Simulation summary

polar o-phase (Pca21) Hf0.5Zr0.5O2(001) with RuAl(110) top and bottom contacts shorted together, 8 cation planes thick, ordered alloy, CsCl-type RuAl strained to fit the film, abrupt single-domain model, polarization counted from cubic fluorite, with 1/2 O removed and 1/2 N added for each outermost cation at its top interface, polarized away from the top interface / RPBE on r2SCAN+rVV10 geometries (remark: not checked against measurements; includes any change in the interface's reconstruction) / energy change from the stoichiometric interface (relative to O2 and N2 at 0 K, uncorrected): 2.33 eV per O replaced